Within rSCAN, Ge$_{2}$Si (No. 139) (remark: doubtful: it includes the strain energy of another functional's geometry) is found to have an energy relative to the Pm structure of 596.4 meV/atom.
Within PBE, Mg$_{3}$Sc (No. 194) is found to have an energy of formation of 0.2 eV/atom.